At the ωB97M-V without VV10//ωB97X-D3(BJ) level, gaseous Mo(OEt) (name: ethoxomolybdenum) shows a magnitude of the dipole moment of 1.71 D. At the r2SCAN+rVV10 + SOC level, an adatom of H on free-standing monolayer WS2 (2H) under 2% biaxial tension (remark: such values missed their lab check) shows a charge-state transition level (0/-) referenced to the VBM of 1.66 eV, a charge-state transition level (0/-) under the CBM of -0.23 eV and a (0/-1) charge transition level relative to the vacuum level of -4.13 eV. At the transition-state theory on r2SCAN-D4//PBE0-D3(BJ) level, the gas-phase reaction Rh(EtCp)(CO)2 + NH3 → Rh(NH2)(CO)2 + EtCpH (remark: not checked against measurements; the saddle lies below the separated products; the barrier from the reactants' complex may be much higher) shows a base-10 logarithm of the per-molecule reaction rate in s⁻¹ at 200 °C and p(co-reactant) = 100 Pa of -10.4, a base-10 logarithm of the per-molecule reaction rate in s⁻¹ at 300 °C and p(co-reactant) = 100 Pa of -7.7 and a base-10 logarithm of the per-molecule reaction rate in s⁻¹ at 400 °C and p(co-reactant) = 100 Pa of -6.2. At the ωB97M-V without VV10//ωB97X-D3(BJ) level, gaseous C6F14 (name: perfluorohexane) shows a magnitude of the dipole moment of 0.06 D and a static electronic polarizability (αxx + αyy + αzz)/3 of 12.8 Å³. At the ωB97M-V without VV10//ωB97X-D3(BJ) level, gaseous CClBr (name: bromochloromethylene) shows a magnitude of the dipole moment of 1.15 D and a static electronic polarizability (αxx + αyy + αzz)/3 of 7.66 Å³. According to r2SCAN+rVV10//rev-vdW-DF2, SiH2CH3 adsorbed on Si-terminated Mo3Si(110) (remark: the same calculation in rev-vdW-DF2 missed its lab check) has an energy of formation from CH4(g), SiH4(g) and H2(g) of -1.20 eV. At the PBE0-D3(BJ)//ωB97X-D3(BJ) level, the gas-phase protolysis Ir(acac)(CO)2 + HCl → IrCl(CO)2 + Hacac (Hacac: acetylacetone (enol), acac: acetylacetonate) (remark: the same calculation in ωB97M-V missed its lab check on transition metals' reaction enthalpies) shows a ΔH_rxn at 298 K of 75.9 kJ mol⁻¹. According to ωB97M-V/SMD//B3LYP-D4 with 12 explicit outer waters, [AlF2(H2O)4]⁺(aq) (oct., spin mult. 1) has a total IAO charge of the explicit outer hydration shell of 0.43 e. At the rev-vdW-DF2 level, the splitting of CHC(CH)NCH* into CHCCH* and HCN* on the CoSi2(111) surface with silicon as the outermost layer shows a N-C bond length in the transition state (breaking bond) of 2.15 Å, a ν‡ (magnitude of the imaginary frequency, fixed slab) of 263 cm^-1, a q_Bader(ads) at the TS of -2.84 e and a ZPE correction to the forward barrier of -0.10 eV. According to HSE06 on r2SCAN geometries, a Zn atom (bonded to 4 O; 2.94 Å from the defect) at interstitial H (charge -1; as H on metal; nearest metals Zn at 1.7 Å, In at 1.9 Å, Zn at 2.3 Å, Zn at 2.9 Å and Ga at 3.1 Å) in amorphous In-Ga-Zn oxide (In:Ga:Zn = 1:1:2) (remark: such values missed their lab check; a learned potential made the glass; usually not the lowest form at this charge; includes a lasting rearrangement of the glass) has a C_Q(⁶⁷Zn) of 28.9 MHz. According to PBEsol (partly with r2SCAN force constants) + T-matrix and Boltzmann transport, a substitutional arsenic impurity at the aluminum site (As_Al) in wurtzite AlN (No. 186) (+2 charge state, 1 × 10²⁰ defects per cm³, excluding scattering by free carriers, isotropic average) (remark: the same calculation in r2SCAN missed its lab check on dopants that give free carriers) has a phonon thermal conductivity at room temperature with the defect's mass mismatch but unchanged force constants of 168 W/m-K. According to DFT-HSE06, an extra Mo atom at an interstitial site inside free-standing Janus monolayer MoSSe in the 2H phase has a stable defect charge q (EF = midgap) of 0.00 e, a maximum stable charge state of 1 e and a minimum stable defect charge q_min of -1 e.